HSE06 ΔSCF on r2SCAN+rVV10 geometries predicts that a surface Al atom (bonded to 3 O, and to Ru of the adsorbate; 0.5 Å above the adsorbate-free surface's top heavy atom) beside intact adsorbed RuCp2 on clean α-Al2O3(0001) (at a coverage of 0.73/nm²) (remark: its lab check passed, but had no case like this; its calibration, in a metal, may not carry over) has an Al 2p3/2 core-level binding energy (CLBE, from the surface's pre-adsorption vacuum level, aligned to one measured peak) of 78.25 eV.
LAK on r2SCAN geometries predicts that an O atom (bonded to 2 In and 2 Zn; 2.86 Å from the defect) at an O vacancy (charge +2; the missing O was bonded to 3 In and 1 Zn; nearest metals In at 2.3 Å, Zn at 2.5 Å, In at 2.7 Å, In at 3.2 Å and In at 3.3 Å) in non-crystalline In-Zn oxide of metal composition In:Zn = 1:2 (remark: such values missed their lab check; a learned potential made the glass) has a C_Q(¹⁷O) of 3.02 MHz.
ωB97M-V//r2SCAN+rVV10 gives HCl adsorbed on aminated monoclinic HfO2(001), with 3.8 bridging NH2 and 3.8 bridging OH per nm² (coverage 0.95 per nm², intact) (remark: not checked against measurements; the surface is metastable, as it has a lower form; at best metastable, as a reacted form is lower in r2SCAN+rVV10) an adsorption energy E_ads (negative = exothermic) of -0.26 eV.
r2SCAN+rVV10 gives Ca-doped m-Hf0.5Zr0.5O2 (P21/c), 3.12 cat% Ca, with 1.56% compensating O vacancies (film constrained in plane to the (111) net of the polar phase, biaxially strained by +3%, own lowest-energy orientation, alloy modeled by one Zr16Hf15CaO63 SQS) (remark: not checked against measurements) an εr^S (static, mean) of 19.7, a static ε^S33 in the film frame, long axis at ~55° and twofold axis at ~55° to the film normal, normal within the obtuse monoclinic angle of 20.2, a mean high-frequency relative permittivity of 4.79, a lowest principal low-frequency permittivity at constant strain, electronic plus ionic of 16.3, an ε2^S (static, ε1^S ≤ ε2^S ≤ ε3^S, principal values) of 20.7 and a largest eigenvalue of the static dielectric tensor at fixed strain of 22.1.
RPBE//rev-vdW-DF2 predicts that the reaction H2* + Cl* → HCl* + H* on Al-terminated θ-CuAl2(001) (remark: not checked against measurements) has a reaction energy for separately adsorbed reactants and products of 1.28 eV.
transition-state theory on ωB97M-V//r2SCAN+rVV10 predicts that tricarbonyl(trimethylenemethane)ruthenium adsorbed on a full inhibitor layer of butylphosphonic acid (bound by BuPO3H2 + OH* → PC4H10O3* + H2O; 3.4 per nm²) on amorphous SiO2 with 4.1 OH per nm² (1.45 nm² cell) (remark: not checked against measurements; one patch of a glass that a learned potential made; the slab has a lower form; with estimated vibrations) has an Arrhenius activation energy for molecular desorption (250 °C) of 0.61 eV, a log10(k_des/s⁻¹) for molecular desorption at 150 °C of 10.3, a log10(k_des/s⁻¹) for molecular desorption at 250 °C of 11.7 and a log10(k_des/s⁻¹) for molecular desorption at 350 °C of 12.6.
rev-vdW-DF2 predicts that the reaction Mo((CH3)3CN)2(N(CH3)2)2* → Mo((CH3)3CN)2(N(CH3)2)* + N(CH3)2* on Mo(110) precovered with 4.6 H per nm² (1.75 nm² cell) has a breaking Mo-N bond distance at the TS of 2.79 angstrom, a transition-state imaginary-mode wavenumber with immobile slab atoms, sign dropped of 233 cm-1, a Bader charge on the adsorbate in the transition state (net) of -1.63 e and a ZPE correction to Ea,fwd of -0.03 eV.
r²SCAN predicts that an O atom (bonded to 3 Ga; 2.85 Å from the defect) at an O vacancy holding two H (charge +2; as one H on metal and a hydroxyl; the missing O was bonded to 1 In, 1 Ga and 2 Zn; nearest metals Ga at 1.7 Å, Zn at 2.1 Å, Zn at 2.3 Å, In at 2.8 Å and Ga at 3.5 Å) in amorphous In-Ga-Zn oxide (In:Ga:Zn = 1:3:2) (remark: not checked against measurements; a learned potential made the glass; without the cell's charged background, about 0.2 eV higher per unit of positive charge; with the core hole its sign may differ) has an initial-state oxygen 1s core-electron binding energy minus its mean value in the film without defects of 1.02 eV and an O 1s BE shift (initial state only, same atom, defective minus pristine) of -0.01 eV.